Calculated properties

r2SCAN+rVV10 run on intermetallic PtNiCu2Al6 in #8, Ir substitutional on Pt (Ir_{Pt}), 1/4 substitution (remark: doubtful: it includes the strain energy of another functional's geometry) finished: energy of substitution = 0.01 eV
DFT (PBEsol) run on intermetallic MgSc4PdCu2 in #166, Au substitutional on Pd (Au_{Pd}), 1/4 substitution finished: energy of substitution = 0.09 eV